1. diamond cubic Si (space group Fd-3m), Tc on Si's site, in its lowest form at each charge: HSE06 (remark: a charge isn't stable at this strain) thermodynamic transition level +1/0 above the valence band edge for -2% biaxial strain on (001), in the most stable defect orientation -0.128 eV, thermodynamic transition level +1/0 above the valence band edge for +2% biaxial strain on (001), in the most stable defect orientation -0.124 eV, defect level E(+1/0) − Ev in the most stable orientation, uniaxially stressed along [110] to -1% strain -0.062 eV, defect level E(+1/0) − Ev in the most stable orientation, uniaxially stressed along [110] to +1% strain -0.009 eV